First-principles data

[PBEsol on HSE06 geometries] wurtzite AlN [No. 186], substitutional Zn on the Al site neighboring substitutional Ge on the Al site, charge -1, spin 1/2, about C1 symmetry, nucleus: Ge with 4 N at 1.90 to 2.00 Å, part of the defect and with the most spin (remark: this charge is never the stable one): ⁷³Ge quadrupolar coupling constant = 30.8 MHz, net spin within the atom's Voronoi cell = 0.232 electrons
[r²SCAN on HSE06 geometries] rutile GeO2, substitutional Ga on the Ge site neighboring substitutional Al on the Ge site, charge -1, spin 1/2, about Cs symmetry, nucleus: Ge with 6 O at 1.83 to 1.95 Å, 1.95 Å from the atom with the most spin: ⁷³Ge quadrupolar coupling constant = 19.1 MHz, net spin within the atom's Voronoi cell = -0.008 electrons
[DD-PBE0 on HSE06 geometries] alpha-Al2O3 [No. 167], substitutional N on the O site neighboring substitutional Ge on the Al site, charge +1, spin 1/2, about C1 symmetry, nucleus: Ge with 1 N at 1.85 Å and 5 O at 1.85 to 1.99 Å, part of the defect, 1.85 Å from the atom with the most spin: ⁷³Ge quadrupolar coupling constant = 35.2 MHz, net spin within the atom's Voronoi cell = -0.003 electrons
[r²SCAN on HSE06 geometries] alpha-quartz SiO2 [No. 154], Li interstitial neighboring substitutional Ge on the Si site, charge 0, spin 1/2, about C1 symmetry, nucleus: Ge with 4 O at 1.78 to 2.01 Å, part of the defect and with the most spin (remark: this charge is never the stable one): ⁷³Ge quadrupolar coupling constant = -35.4 MHz, net spin within the atom's Voronoi cell = 0.460 electrons